First-principles data

Compound & Space group & Case & Theory & Result \\
\hline
chalcopyrite CuGaSe$_{2}$ (110) surface & - & 11.9 Å film & GGA-PBEsol & mean nearest-neighbor separation 2.375 angstrom; distance between the top and bottom atomic planes of the slab 10.64 angstrom; minimum nearest-neighbour distance 2.313 angstrom \\
CoNi2Sn2S2 & C2/m & - & r²SCAN & magnetization M 0.21 Bohr magnetons per atom \\
hcp Ag & P6$_{3}$/mmc, no. 194 & - & WC & DOS within ~0.2 eV of E$_{F}$ 0.296 states/eV per atom \\
Ba$_{4}$ZrTiSn$_{2}$O$_{12}$ & I4/mmm, no. 139 & - & HSE & calculated energy gap 3.35 eV \\